Simulation summary

* TlAlTe2 in #140: GGA-PBEsol elastic constant C13 17.48 GPa, elastic constant C33 72.21 GPa, elastic constant C44 19.49 GPa, Poisson's ratio (Hill average) 0.253, longitudinal speed of sound in a polycrystal 2.750 km/s, transverse speed of sound in a polycrystal 1.581 km/s